DFT results

crystal	case	theory	result
third transition state in the aqueous cleavage of the Ge-O bond of Ge(OH)F2-OSiH3 (a cluster model of SiGe's oxide) by OH⁻	3 further explicit waters, etchant at 1 mol/L, associative path; at this point: Ge-O forms	ωB97M-V/SMD//B3LYP-D4	bond order (Wiberg) of the Ge–O linkage to the departing fragment 0.65; intrinsic atomic orbital (IAO) charge on the Ge center 1.77 e; IAO partial charge of the leaving oxygen atom -1.00 e; WBI of the forming Ge–O bond 0.10
first intermediate in the aqueous cleavage of the Ge-O bond of Ge(OH)F2-OSiH3 (a cluster model of SiGe's oxide) by water	3 further explicit waters, in pure water, associative path; at this point: adduct	ωB97M-V/SMD//B3LYP-D4	bond order (Wiberg) of the Ge–O linkage to the departing fragment 0.71; intrinsic atomic orbital (IAO) charge on the Ge center 1.83 e; IAO partial charge of the leaving oxygen atom -0.99 e